Computed values

NbW<sub>7</sub> intermetallic in P4/mmm, 12 GPa | r2SCAN | volume: 16 Å^3/atom